Computed values

formula	space group	case	theory	remark	result	experimental value
monoclinic Y$_{3}$LuCo$_{4}$	Cm	P = 2.5 GPa	PBEsol	-	lowest zone-centre optic mode frequency (negative when imaginary) 90.05 1/cm	-
trigonal Ga$_{2}$AlAsSb$_{2}$	P3m1	uniaxial strain ε = +1.5% along [0001]	r²SCAN	-	atomic volume 27.3 Å³ per atom	-
orthorhombic AlBNAs	Pmm2	-	r²SCAN	-	lowest zone-centre optic mode frequency (negative when imaginary) 193.8 1/cm	-
tetragonal BaMgBiF	P4/nmm	-2% (001) biaxial strain	PBEsol	-	atomic volume 25.7 Å³ per atom	-
HHgCl3	P-1	-	PET-MAD-S 1.6+D3(BJ) (machine-learned potential)	without LO-TO splitting	top zone-centre optical mode 2681 1/cm	-
wurtzite indium(III) arsenide	-	-	r²SCAN	-	unit cell dimension a 4.311 Å; unit-cell parameter c 7.085 Å; density 5.526 g/cc; mean nearest-neighbor separation 2.643 Å	a = 4.274 Å (wurtzite); InAs (F-43m): density = 5.66 g/cm³ (300 K)
monoclinic Cu$_{2}$CdTiS$_{2}$Se$_{2}$	C2	-	r²SCAN	-	lowest zone-centre optic mode frequency (negative when imaginary) 54.32 1/cm	-
orthorhombic Mo$_{4}$IrPt$_{3}$	Amm2	-	PET-OMat-S (machine-learned potential)	without LO-TO splitting	top zone-centre optical mode 240 1/cm	-
monoclinic ordered Rb$_{0.5}$K$_{0.5}$SbF$_{4}$	C2	-	PET-MAD-S 1.6 (machine-learned potential)	-	lowest zone-centre optic mode frequency (negative when imaginary) 32.90 1/cm	-
tetragonal AuGaTe$_{2}$	I-42d	-	MACE-MPA-0 (machine-learned potential)	-	atomic volume 31.2 Å³ per atom	-
Cs2SrCdCl6	Fm-3m	-	PET-OMAD-S (machine-learned potential)	-	longitudinal wave speed c$_{L}$ in a polycrystal 3.480 km s⁻¹; speed of sound (shear waves, polycrystal) 1.813 km s⁻¹; θ$_{D}$ from elastic constants 191.3 K	-
rhombohedral SbAsP$_{6}$	R3	-	HSE06	-	calculated energy gap 1.37 eV	-